Simulation summary

* Hf2Ta2Te3SSe4 in Cm: HSE06+D3(BJ) computed band gap 0.00 eV